Simulation summary

According to HSE06 on r2SCAN geometries, a Zn atom (bonded to 4 O; 3.17 Å from the defect) at an O vacancy holding one H (charge +1; as H on metal; the missing O was bonded to 1 In, 1 Ga and 2 Zn; nearest metals Zn at 1.7 Å, Zn at 1.8 Å, Ga at 2.1 Å, In at 3.0 Å and Zn at 3.2 Å) in amorphous InGaZnO4 (cooled at 3 K/ps) (remark: such values missed their lab check; a learned potential made the glass; includes a lasting rearrangement of the glass) has a C_Q (e²qQ/h) of ⁶⁷Zn of 20.1 MHz.
According to r2SCAN+rVV10//rev-vdW-DF2, the reaction 2 TiSi(s) + SiH2Cl2(g) → 3/2 TiSi2(s) + 1/2 TiCl4(g) + H2(g) (remark: this method missed its lab check, putting depositions too far uphill) has a ΔE_rxn (electronic) of -0.25 eV, a free energy change of the reaction at 200 °C, 1 bar of each gas of -0.52 eV, a free energy change of the reaction at 300 °C, 1 bar of each gas of -0.57 eV and a free energy change of the reaction at 400 °C, 1 bar of each gas of -0.62 eV.
At the r2SCAN+rVV10 level, one H2 molecule in glassy Al2O3 (at one cell's bottleneck, in a ring of 5 Al and 5 O atoms, centred 1.83 Å from the nearest atom of the undisturbed glass, closest contact H to O 1.95 Å, at the transition state) (remark: a learned potential made the glass) shows a net molecular charge (Bader) of -0.03 e, a guest molecule bond length of 0.732 Å, a Δr_max of the host atoms of 0.34 Å and a glass-network distortion energy ΔE_dist of 0.45 eV.
According to RPBE//rev-vdW-DF2, the step in which adsorbed CH2C(O)CHC(CH2)O and adsorbed O react to give adsorbed CH2C(O)CHC(CH)O and adsorbed OH on Ru(10-11) has an activation barrier with respect to the separately adsorbed reactants of 1.84 eV.
At the harmonic transition-state theory on RPBE//rev-vdW-DF2 level, Ir(cyclo[C(CHCH3)CHCHCHCH])(cod)* → Ir(cod)* + cyclo[C(CHCH3)CHCHCHCH]* on Ir(111) (cod: 1,5-cyclooctadiene) shows a log10 k_fwd (s⁻¹) at 200 °C of 11.0, a log10 k_fwd (s⁻¹) at 300 °C of 11.4, a log10 k_fwd (s⁻¹) at 400 °C of 11.8 and a lg(k_rev/s⁻¹) at 300 °C, site-normalised, unit coverages of 2.6.
According to RPBE on rescaled r2SCAN geometries, an extra N atom in amorphous Ru50Ta50 (in one cell, at the highest saddle of the easiest endless path, with nearby atoms Ta 2.01, Ru 2.02, Ta 2.03, Ta 2.31 Å away, without zero-point energy) (remark: not checked against measurements; for H in metallic glasses such barriers are mostly above the measured ones; a learned potential made the glass) has a permeation activation energy (per atom, referenced to gas-phase N2) of 0.29 eV and a diffusion activation energy of 1.78 eV.
At the scalar-relativistic r2SCAN level, the Rb–Sr pair (neutral atoms, isolated) (lowest electronic state found) shows a relative energy E_rel of the second-lowest vs. the lowest electronic configuration found at 1.6 Å of 0.27 eV, a relative energy E_rel of the second-lowest vs. the lowest electronic configuration found at 1.8 Å of 0.06 eV, a relative energy E_rel of the second-lowest vs. the lowest electronic configuration found at 2 Å of 0.08 eV, a relative energy E_rel of the second-lowest vs. the lowest electronic configuration found at 2.2 Å of 0.21 eV, a relative energy E_rel of the second-lowest vs. the lowest electronic configuration found at 2.4 Å of 0.30 eV and a relative energy E_rel of the second-lowest vs. the lowest electronic configuration found at 2.6 Å of 0.34 eV.
At the HSE06-D3(BJ)//r2SCAN+rVV10 level, the reaction OH* + PhPO3H2 → C6H6O3P* + H2O (PhPO3H2 = phenylphosphonic acid) on amorphous HfO2 surface bearing 6.7 OH groups per nm² (1.19 nm² cell) (remark: not checked against measurements; one patch of a glass that a learned potential made; other bonds change too) shows a ΔE_rxn (separated reactants → separated products) of -0.32 eV and a desorption energy of the gaseous by-product of 2.11 eV.
At the r2SCAN+rVV10 level, a Pca2_1 ZrO2 (111) slab in vacuum (5 cation layers) (polar axis c, with 1 × (Cl⁻ added on the positive face and H⁺ added on the negative face) per 46 Å² cell) (remark: not checked against measurements) shows an in-plane surface stress τ in the direction of the 7.17 Å cell vector (positive in tension) of 4.54 N/m, a surface stress f⊥ (perpendicular to the 7.17 Å cell edge, positive for tension) of 2.50 N/m and a surface shear stress magnitude along the 7.17 Å cell vector of 0.05 N/m.
According to DFT-r2SCAN, Cl substituting for Si at the coincidence interface of B20 CoSi(001) with Ta-terminated WC-type TaN(0001) (one solute atom per 1.54 nm², matched at 8:21 surface cells, rotated by 0°, TaN strained by -0.5% and -1.5%) (remark: this method missed its lab check; an idealized interface, with no sites tried inside the TaN; the host has moments that may be an artifact; the interface was relaxed in a higher electronic state; the conductor would break within itself first) has a Rice-Wang ΔW_sep per solute, solute retained on the cleaved TaN surface (< 0 embrittling) of -3.69 eV and a solute effect on work of separation, ΔW_sep per unit area, solute on the TaN cleavage surface of -0.38 J/m^2.
At the DFT-r2SCAN level, one impact of a neutral 6.8 eV Xe atom on clean Pt(111) (incident at 45° from the normal, on a line that passes 1.61 Å from Pt at the top and 1.20 Å from Pt at the top, slab at 0 K, at the moment of the greatest force on the projectile) (remark: not checked against measurements; one trajectory, not a mean) shows a potential energy referenced to the undisturbed surface and a distant projectile of 1.67 eV.
According to DFT-r2SCAN, Cu on Si's site in diamond cubic Si [Fd-3m] (in its lowest form at each charge) (remark: the spin is unsure) has a minimum principal component of the elastic dipole tensor for q = 0 (positive = expansive) of -8.7 eV, a middle principal value of the elastic dipole tensor Pij at q = 0 (positive = expands the crystal) of -2.6 eV and a largest eigenvalue of the defect force-dipole tensor at charge 0 (positive when the defect expands the lattice) of 4.5 eV.
At the r2SCAN+rVV10 level, a freestanding (100) film of orthorhombic TiO2 (brookite, space group Pbca) with a thickness of 6 cation layers (indexed on a 9.2 × 5.4 × 5.1 Å cell, with 1 × (O replaced by 2 Cl) on each face per 28 Å² cell) (remark: not checked against measurements) shows a distance between cation planes 1 and 2, counting inward from the surface (average of top and bottom faces) of 2.333 Å, a distance between cation planes 2 and 3, counting inward from the surface (average of top and bottom faces) of 2.222 Å and a distance between cation planes 3 and 4, counting inward from the surface (average of top and bottom faces) of 2.358 Å.
At the LAK + Boltzmann transport with a constant mean free path level, TlCu2Te2 (thallium copper telluride) [I4/mmm] (r2SCAN structure) (remark: the same calculation in r2SCAN missed its lab check; the mean Hall coefficient's sign depends on the scattering that is assumed; so anisotropic that a polycrystal's value can lie far from the mean) shows an ordinary RH at 295 K (H ∥ a, low-field limit, negative if electron-like) of -1.37 ×10⁻¹⁰ m³/C, an ordinary weak-field Hall coefficient at 295 K with the field along the c axis (negative for electron-like carriers) of 5.45 ×10⁻¹⁰ m³/C and an ordinary Hall coefficient R0 in the weak-field limit at 295 K, averaged over directions (negative for electron-like carriers) of 0.905 ×10⁻¹⁰ m³/C.
According to r2SCAN+rVV10//rev-vdW-DF2, the reaction HBr* + O* → OH* + Br* on Mo(111) (remark: the same calculation in rev-vdW-DF2 missed its lab check; the top lies below the separated reactants or products) has an activation barrier with respect to the separately adsorbed reactants of -0.01 eV.
At the r2SCAN-D4//PBE0-D3(BJ) level, the gas-phase reaction Ti(OiPr)4 + HF → TiF(OiPr)3 + iPrOH (remark: not checked against measurements) shows a reaction enthalpy change, ΔH_rxn (298 K) of -46.1 kJ mol⁻¹.
At the DD-r2SCAN level, the silicon-carbon pair (Si_Al–C_N) in w-AlN (in its lowest form at each charge) (remark: not checked against measurements) shows a relaxation volume of the defect with charge 0 of 0.2 Å³, a dE_f/dε for biaxial strain in the (001) plane, tension positive, q = 0 of -1 meV/%, a strain derivative of the defect formation energy for uniaxial stress along [100] (tensile strain positive), charge state 0, minimum over defect orientations of -4 meV/% and a maximum ∂E_form/∂ε over orientations, uniaxial tension along [100] with lateral relaxation, charge state 0 of 6 meV/%.
According to r2SCAN+rVV10, the etch step (*N)2(*NH)SiBr + HF(g) → (*N)2(*NH)SiF + HBr(g) (HF replacing Br) on β-Si3N4(0001) slab capped with 6.0 NH2/nm² and 6.0 NH/nm² (1.50 nm² cell) (remark: this method missed its lab check on barriers) has a forward barrier from the adsorbed state of 1.50 eV, an E(TS) − E(separated reactants) of 0.74 eV and a ΔE‡_rev (adsorbed products → TS) of 1.72 eV.
At the transition-state theory on PBE0-D3(BJ) with Lindemann falloff level, the gas-phase reaction CH2C(OH)CHCO → CH2CCCO + H2O (remark: the same calculation in ωB97M-V missed its lab check on main-group rates) shows a lg(k/s⁻¹) at 300 °C in 100 Pa of N2 of -9.7.
At the rev-vdW-DF2//r2SCAN+rVV10 level, the reaction [C2H3O2]H* + Ru(EtCp)2 → [C2H3O2]Ru(EtCp)* + EtCpH (Ru(EtCp)2 = bis(ethylcyclopentadienyl)ruthenium) at a full inhibitor layer of acetic acid (bound by AcOH + OH* → C2H3O2* + H2O; 3.9 per nm²) on amorphous Ta2O5 surface bearing 4.7 OH groups per nm² (1.27 nm² cell) (remark: not checked against measurements; one patch of a glass that a learned potential made; the reference layer relaxed to a lower form; the slab has a lower form) shows an apparent barrier (transition state vs. separated reactants) of 0.81 eV, an activation energy Ea referenced to the adsorbed state of 1.52 eV, an E(adsorbed products) − E(separated reactants) of 0.26 eV and a ΔE_rxn (separated reactants → separated products) of 1.08 eV.
At the rev-vdW-DF2 level, the surface reaction between WCl5* and AlH2* giving WCl4* and AlH2Cl* on tungsten (110) (remark: this method missed its lab check; the barrier may be far too high, as the path may not begin at the reactant's lowest pose; only an estimate, as no saddle converged) shows an activation barrier with respect to the separately adsorbed reactants of 0.67 eV.
At the DFT-PBEsol level, fcc-Cu(111)/Cl/fcc-Cu(111) with an interfacial Cl areal density of 3 nm⁻² (listed from the bottom up, close-packed rows parallel, the two leads aligned) (remark: the same calculation in r2SCAN missed its lab check; an idealized interface) shows a lowest work of separation over all cuts of 2.05 J/m^2.
According to PBEsol ΔSCF on HSE06 geometries, a Si atom (bonded to 3 O at 1.60 to 1.61 Å and 1 Cl at 2.02 Å; bonded to the added Cl; 3.8 Å into the amorphous SiO2 from the interface) at an O dangling bond (backed by one Si) with Cl in place of the O (charge 0; 4.0 Å into the amorphous SiO2 from the interface) in a stack of SiO2 on Si(001) (remark: atoms' shifts narrowly missed their lab check; one small model of the interface; the frozen core made Si's shifts 12% too large in test molecules) has a change in the same atom's Si 2p binding energy on introducing the defect of 0.35 eV, an initial-state Si 2p binding energy shift relative to the same atom in the defect-free structure of 0.59 eV and a Si 2p ΔBE, final-state part (with defect minus without, same atom) of -0.24 eV.
According to PW6B95-D3(BJ)//ωB97X-D3(BJ), the gas-phase reaction MoO2Br2 + SiH3OH → MoO2(OSiH3)Br + HBr (second reactant: a molecular model of a lone silanol, in its smallest model; surface modeled: silica) (remark: not checked against measurements) has an enthalpy change from reactants to products at 298 K of 6.1 kJ mol⁻¹.